According to HSE06 at r2SCAN's lattice, a carbon interstitial defect paired with tellurium on a lattice site in diamond cubic Si (charge +2, C1 symmetry, local vibrational mode: the 2nd highest of 5) has a harmonic wavenumber (64-site cell, one k-point) of 730 cm-1.